First-principles data

RPBE on rescaled r²SCAN geometries run on Al3Sc (scandium trialuminide) (space group Pm-3m), N interstitial (N_{i}), at 1 bar N2, assuming no compound formation (remark: not checked against measurements) finished: log10 of the nitrogen solubility (atoms per host atom) at 100 °C = -2.9, log10 of the nitrogen solubility (atoms per host atom) at 400 °C = -3.6, log10 of the nitrogen solubility (atoms per host atom) at 800 °C = -3.9
transition-state theory on r²SCAN+rVV10 run on methylated amorphous SiO2 with 2.8 × 10¹⁴ Si-CH3/cm² and 1.4 × 10¹⁴ OH/cm² (SiOCH model), reaction [C4H12NSi]* + Ru(tmm)(CO)3 → [C4H12NSi]Ru(tmm)(CO)2* + CO (Ru(tmm)(CO)3 = tricarbonyl(trimethylenemethane)ruthenium) at a full inhibitor layer of bis(dimethylamino)dimethylsilane (bound by SiMe2(NMe2)2 + H* → SiC4H12N* + C2H7N; 0.7 per nm²), 1.45 nm² surface unit cell, gas-phase pressure of 10 Pa (remark: not checked against measurements; an unconfirmed saddle; one patch of a glass that a learned potential made; the slab may have a lower form; with estimated vibrations) finished: log10 of net reaction events per site per second at 150 °C, disregarding competing reactions = -17.6, log10 of net reaction events per site per second at 250 °C, disregarding competing reactions = -14.3, log10 of net reaction events per site per second at 350 °C, disregarding competing reactions = -12.1
transition-state theory on rev-vdW-DF2//r²SCAN+rVV10 run on amorphous Ta2O5 with 4.7 OH per nm², tricarbonyl(trimethylenemethane)ruthenium adsorbed on a full inhibitor layer of aniline (bound by aniline + OH* → C6H6N* + H2O; 3.9 per nm²), less one molecule per cell,, 1.27 nm² cell (remark: not checked against measurements; one patch of a glass that a learned potential made; the slab has a lower form; with estimated vibrations) finished: common logarithm of k_des in s⁻¹ for the molecularly adsorbed species leaving intact at 150 °C = 12.9
r²SCAN on HSE06 geometries run on zinc-blende SiGe (space group F-43m), vacancy of Ge next to a vacancy of Si, an ordered alloy, charge -1, spin 1/2, about C1 symmetry, nucleus: Si with 4 Ge at 2.39 to 2.43 Å, 5.88 Å from the atom with the most spin (remark: the ground state is unsure; sensitive to the k-mesh) finished: net spin within the atom's Voronoi cell = 0.056 electrons
HSE06 (relaxed in HSE06) run on O interstitial in 3:1:1 (In:Ga:Zn) amorphous In-Ga-Zn oxide, at a site where it rests at charge 0 as a peroxide ion, with O bonded to Zn at 1.96 Å, In at 2.22 Å, In at 2.26 Å, and O bonded to Ga at 2.03 Å, Zn at 2.05 Å, In at 2.59 Å (remark: a learned potential made the glass; not checked against measurements, and a related check on crystals missed; one site in one model; a lower form of another sort isn't counted) finished: (−/0) thermodynamic transition level below the conduction band edge = 0.57 eV, (2−/−) thermodynamic transition level below the conduction band edge = 1.19 eV, (−/0) thermodynamic transition level above the valence band edge = 1.75 eV, (2−/−) thermodynamic transition level above the valence band edge = 1.12 eV
ωB97M-V//ωB97X-D3(BJ) run on I⁻ + GeFI2⁺ ion-pair channel of gas-phase GeFI3 under electron impact (remark: not checked against measurements) finished: minimum energy thermochemically required for the reaction at 0 K = 7.49 eV
r²SCAN+rVV10//rev-vdW-DF2 run on CH3CHCHC(a) → CH2CHCHC(a) + H(a) on the Si-terminated (112) face of the tetragonal polymorph of WSi2 (remark: the same calculation in rev-vdW-DF2 missed its lab check) finished: transition-state energy relative to the adsorbed reactant = 1.29 eV
transition-state theory on HSE06-D3(BJ)//r²SCAN+rVV10 with a CCSD(T) cluster correction run on otherwise H-covered Si(110), reaction H2S(g) → SH* + H* (dissociative adsorption) at two bonded surface atoms (bare Si and bare Si), 1.25 nm² cell (remark: r2SCAN+rVV10 missed its lab check on barriers) finished: common logarithm of the barrier-crossing frequency per free site, in s⁻¹, from the gas at 1 Torr and 600 °C = 4.7, common logarithm of the barrier-crossing frequency per free site, in s⁻¹, from the gas at 1 Torr and 800 °C = 4.2, common logarithm of the barrier-crossing frequency per free site, in s⁻¹, from the gas at 1 Torr and 1000 °C = 3.9, log10 k_ads→TS (k in s⁻¹) at 400 °C = 11.0, log10 k_ads→TS (k in s⁻¹) at 600 °C = 11.4, log10 k_ads→TS (k in s⁻¹) at 800 °C = 11.6
PBE0-D3(BJ)/SMD//B3LYP-D4 with 12 explicit outer waters run on complex formation step Cu(HO2)2(H2O)3 + HO2⁻ ⇄ Cu(HO2)3(H2O)2⁻ + H2O in aqueous medium, ligand, in any protonation state: peroxide (remark: the same calculation in ωB97M-V/SMD missed its lab check; the method's mean absolute error on like measurements is 2.2 log units) finished: base-10 logarithm of the binding constant K at 25 °C = 1.2
LAK on r²SCAN geometries run on amorphous InGaZnO4, O atom (bonded to 2 Ga and 1 Zn; 3.82 Å from the defect) at an O vacancy (charge 0; the missing O was bonded to 2 Ga and 1 Zn; nearest metals Ga at 1.6 Å, Ga at 1.6 Å, Zn at 2.0 Å, Zn at 3.8 Å and In at 3.8 Å) (remark: such values missed their lab check; a learned potential made the glass) finished: ¹⁷O quadrupole coupling constant (C_Q) = 3.82 MHz
ωB97M(2)//PBE0-D3(BJ) run on gas-phase reaction [ScPh3]2 → 2 ScPh3 (remark: not checked against measurements) finished: ΔH_diss at 298 K = 302.3 kJ/mol
ωB97M-V/SMD//B3LYP-D4 run on first transition state in the aqueous cleavage of the Si-H bond of Si(GeH3)2F-H (a cluster model of SiGe) by HF, 3 further explicit waters, etchant at 1 mol/L, associative path; at this point: Si-F forms and H transfer finished: Si-H Wiberg bond order (bond to the leaving group) = 0.92, q_IAO(central Si) = 0.82 e, leaving H atom charge (IAO) = -0.15 e, Si-F Wiberg bond order (forming bond) = 0.14
transition-state theory on rev-vdW-DF2//r²SCAN+rVV10 run on bare Ru(0001), reaction Ru(EtCp)2 → C14H17Ru* + H* (by C-H scission; Ru(EtCp)2 = bis(ethylcyclopentadienyl)ruthenium) at a full inhibitor layer of pyridine (bound by pyridine → pyridine*; 2.5 per nm²), 1.57 nm² cell, gas at 10 Pa (remark: not checked against measurements; other bonds change too; the inhibitors move aside, over an unknown barrier; with estimated vibrations) finished: Arrhenius activation energy of the reaction from the adsorbed state at 250 °C = 0.93 eV, decadic logarithm of the rate coefficient in s⁻¹ for reaction out of the adsorbed state at 250 °C = 3.9, log10 of the reverse rate constant in s⁻¹ at 250 °C = 7.1, log10 of the reactive sticking coefficient at 250 °C = -7.8
rev-vdW-DF2//r²SCAN+rVV10 run on hydroxylated hexagonal La2O3(0001), with 10.0 OH per nm², reaction O-Hf(NEtMe)3* + H2O → O-Hf(NEtMe)2(OH)* + HNEtMe (co-reactant's ligand exchange; following O-H* + Hf(NEtMe)4 → O-Hf(NEtMe)3* + HNEtMe; the grafted Hf is bonded to one O and one OH of the surface), 1.20 nm² cell (remark: not checked against measurements) finished: precursor-state adsorption energy before reaction (negative = bound) = -0.78 eV, energy of the separated products relative to the separated reactants = -0.52 eV, reaction energy ΔE, separated reactants → adsorbed products (before desorption) = -1.04 eV, product desorption energy = 0.51 eV
optB88-vdW//rev-vdW-DF2 run on the reaction NH* + O* → OH* + N* on Mo/Si-terminated tetragonal MoSi2(110) (remark: the same calculation in rev-vdW-DF2 missed its lab check) finished: activation energy relative to the separately adsorbed reactants = 1.21 eV
harmonic transition-state theory on optB88-vdW//rev-vdW-DF2 run on the reaction N2H4* → NH2NH* + H* on Mo(110) precovered with 12.5 NH per nm², 1.12 nm² cell (remark: the same calculation in rev-vdW-DF2 missed its lab check on clean surfaces' barriers; the barrier may be too high, as the path starts above the reactants' lowest state; any barrier to entering the layer is left out) finished: common logarithm of the reaction probability per surface collision from the gas phase at 300 °C, layer blocking not included = -6.5
ωB97M-V/SMD//B3LYP-D4 run on aqueous cleavage of the Si-O bond of Si(OH)-O at a bridgehead of the cage Si(OSiH2O)3SiH (a cluster model of SiO2) by OH⁻, 3 additional explicit water molecules, 1 M etchant, associative mechanism (remark: this method missed its lab check) finished: electronic energy of the reactant complex relative to the isolated reactants = -97.8 kJ/mol, electronic energy of TS1 (Si–O bond formation and 2 H transfers) relative to the separated reactants = -30.0 kJ/mol, E_el(adduct intermediate) − E_el(separated reactants) = -89.3 kJ/mol, electronic energy of TS2 (Si-O bond cleavage) relative to the separated reactants = -65.4 kJ/mol, electronic energy of the product complex relative to the isolated reactants = -100.2 kJ/mol
BEEF-vdW on rescaled rev-vdW-DF2 geometries run on outward diffusion of O at the Al-terminated γ-TiAl(110) surface, indices of the four-atom cell, the most weakly bound atom of an adsorbed layer of 4.4 O atoms/nm² (3 per cell), with the others left on the surface, from its most stable site up to 2.15 Å deep to that on the surface (remark: not checked against measurements; the shallow and deep sites lie at nearly one depth) finished: energy barrier for the entire pathway, neglecting zero-point vibrational energy = 0.83 eV
RPBE run on diffusion of the interstitial C along the Σ5 (310)[001] symmetric tilt grain boundary in CsCl-type NiAl (remark: not checked against measurements) finished: E_seg relative to the same defect in bulk NiAl (negative = bound) = -1.57 eV
ωB97M-V//ωB97X-D3(BJ) run on gaseous C6F5, name: pentafluorophenyl radical (remark: a ground state's spin is unsure; spin-contaminated) finished: ΔE_relax (cation, neutral geometry → cation geometry) = -0.35 eV
LC-ωPBE-D3(BJ)/SMD//B3LYP-D4 run on aqueous-phase scission of the niobium–oxygen bond in NbO(OH)2-ONbO(OH)2 (a molecular model for Nb2O5) by H2O2 (whose oxygen–oxygen bond stays intact), extra explicit waters: 3, etchant: 1 M, path: new group binds to the metal first (remark: this method missed its lab check; includes the metal's uptake of water; the metal may hold too few waters; forms with a further bridge, which can be much lower, were left out) finished: relative Gibbs energy of the pre-reactive complex (25 °C, separated reactants as zero) = 4.0 kJ/mol, Gibbs free energy of the first intermediate (bond intact, new non-water ligand on the metal) relative to the separated reactants at 25 °C = -7.9 kJ/mol, ΔG‡(TS2, H transfer) measured from the separated reactants at 25 °C = -0.2 kJ/mol, G_rel of intermediate 2 after coordination of a new non-water ligand to the metal and before bond cleavage (25 °C, reference: separated reactants) = -7.6 kJ/mol, Gibbs free energy of the third intermediate (bond intact, new non-water ligand on the metal) relative to the separated reactants at 25 °C = -11.7 kJ/mol, Gibbs energy ΔG of the post-reactive complex relative to the reactants at infinite separation (25 °C) = -17.8 kJ/mol
ωB97X-D3(BJ) run on gaseous NbF5(AsH3)⁻, doublet, anion of: (arsine)pentafluoroniobium finished: maximum F–Nb–F valence angle = 178 °
PBEsol on r²SCAN geometries run on TaN (tantalum(III) nitride) (space group P-6m2), neutral Ta-site vacancy (V_{Ta}) (remark: not checked against measurements) finished: formation energy with μ_Ta = E_bulk(Ta) = 3.68 eV
DFT (PBEsol) run on hafnium nickel silicide Hf3Ni2Si3 (space group Cmcm), r²SCAN geometry, a < b < c setting finished: average Fermi velocity = 3.97 ×10⁵ m/s